ThZrO4 (space group R-3m)
functional: DFT-r2SCAN
ΔHf: -3.86 eV atom⁻¹